Calculated properties

compound; space group; case; method; remark; result
Cd2PbRb2Se4; C2/m, #12; -; PET-OMat-S+D3(BJ) (machine-learned potential); without LO-TO splitting; highest phonon wavenumber at q = 0 (without LO–TO splitting) 198 1/cm
AgMgSr2; P4/mmm, #123; using the Sr2AgZn cell parameters; DFT (r2SCAN); -; bulk resistivity × MFP, c direction 12.42 10⁻¹⁶ Ω m²
H2HfSe; R3m, #160; -; DFT-PBEsol; -; compression modulus 117 GPa
Sn3SiO8; P3; -; MACE-MPA-0+D3(BJ) (machine-learned potential); -; highest phonon frequency at q = 0 for the cell used in the calculation 997.5 1/cm
Ag2ZnHfTe4; I-4; -; DFT-PBEsol; -; E_form -0.26 eV per atom
CN2Zr4; I-4m2, #119; -; SOGGA; -; E_form -1.41 eV per atom
Al3CuP2Se2; P-4m2, #115; -; DFT-PBEsol; -; volume per atom 20.9 Å3/atom
TaNbCo2Si2; P-4m2; -0.75% biaxial strain in the (001) plane; DFT (r2SCAN); -; static dielectric constant 29.3
Br6Cu2Sn; R-3, #148; 4 GPa; vdW-DF3-opt1; -; volume per atom 23.3 Å3/atom
zinc selenate; I41/a, #88; -; DD-RSH-CAM; -; computed bandgap 6.44 eV
As2GaIn3P2; Amm2, #38; -; PET-MAD-S 1.6 (machine-learned potential); without LO-TO splitting; highest phonon wavenumber at q = 0 (without LO–TO splitting) 320 1/cm
Cu4LiNb; F-43m, #216; -; hybrid DFT (HSE06); -; lowest ω_opt(Γ) (< 0 if imaginary) 73.84 1/cm
Mg2CdSc6Zn3; Cmmm; -; DFT (r2SCAN); -; lowest ω_opt(Γ) (< 0 if imaginary) 68.34 1/cm
Ag2Cl6GePb; R3, #146; -; DFT-PBEsol; -; volume per atom 25.7 Å3/atom
Ru4CoNi5; P2/m; -; rVV10; -; magnetic moment 0.38 Bohr magnetons per atom
Mg3Se4Zn; R-3m, #166; -; DFT-PBEsol; -; compression modulus 69 GPa
Pt4Ru2Sc3Zr3; I4/mmm, #139; -; MACE-MPA-0 (machine-learned potential); without LO-TO splitting; highest phonon wavenumber at q = 0 (without LO–TO splitting) 233 1/cm
TiMo2; Fd-3m; -; DFT (LDA); -; volume per atom 16.1 Å3/atom
Fr4ZnP2; R-3m; -; hybrid DFT (HSE06); -; volume per atom 45.7 Å3/atom
Hf4S5Te3; Pm; +0.8% uniaxial strain along [100]; rVV10; -; "density of states within about 0.4 eV of the Fermi energy 0.169 states/eV per atom; strain energy E_s 0.493 meV atom⁻¹; uniaxial stress (+ tensile, − compressive) 0.748 GPa"
C4Nb3Ti; Cmmm, #65; -; vdW-DF3-opt1; -; volume per atom 10.9 Å3/atom
Cd2S3SeZn2; R3m, #160; -; PET-OMat-S+D3(BJ) (machine-learned potential); -; "Hill-averaged shear modulus G_H 21.58 GPa; Young's modulus E in the Hill approximation 58.04 GPa; elastic stiffness c11 95.13 GPa; elastic stiffness c12 45.24 GPa; elastic stiffness c13 42.23 GPa; elastic stiffness c33 112.4 GPa"
LiNaAl2S4; I-4; -; DFT (r2SCAN); -; volume per atom 21.4 Å3/atom
Ca2Ge3O8; C2/m, #12; -; DFT (r2SCAN); doubtful; hole conductivity effective mass (directional harmonic mean) 2.478 m0